Computed values

| crystal | space group | method | result |
|---|---|---|---|
| LaMg3Zn3 | P63/m | r²SCAN | elastic stiffness C11 44.5 GPa; elastic stiffness C12 41.1 GPa; elastic stiffness C13 42.4 GPa; elastic stiffness C33 84.0 GPa; elastic stiffness C44 24.2 GPa |
| Ag2SbTeSe4 | C2/c | r²SCAN | mean Bader effective charge Q_B of Ag 0.38 e; mean Bader effective charge Q_B of Sb 0.99 e; mean Bader effective charge Q_B of Te 0.52 e; mean Bader effective charge Q_B of Se -0.57 e |
| SrMnZnP | P4/nmm | r²SCAN+rVV10 | minimum Mn–P interatomic distance 2.42 Å; d_NN(Zn–Zn) 2.75 Å; minimum Sr–P interatomic distance 3.15 Å |
| Mn4Co7As6 | Im-3m | r²SCAN | minimum Co–As interatomic distance 2.38 Å; minimum Mn–Co interatomic distance 2.72 Å |
| C22H18CuN10O14S4 | P-1 | r²SCAN+rVV10 | effective valence band density of states (300 K) 8e+20 per cm³; energy separation to the next valence band of the same spin 0.08 eV; energy distance to the opposite-spin VBM 0.00 eV |
| Pd3Cu2Ag2 | C2/m | r²SCAN | elastic stiffness C11 232 GPa; elastic stiffness C12 117 GPa; elastic stiffness C13 107 GPa; elastic stiffness C22 191 GPa; elastic stiffness C23 141 GPa; elastic stiffness C33 197 GPa |
| BaCuBi | P-6m2 | r²SCAN+rVV10 | mean Bader effective charge Q_B of Ba 1.28 e; mean Bader effective charge Q_B of Cu -0.27 e; mean Bader effective charge Q_B of Bi -1.01 e |
| PuTiBr6 | C2/m | r²SCAN+U+rVV10 | average Bader volume per Pu atom 21.3 Å³; average Bader volume per Ti atom 10.4 Å³; average Bader volume per Br atom 36.4 Å³ |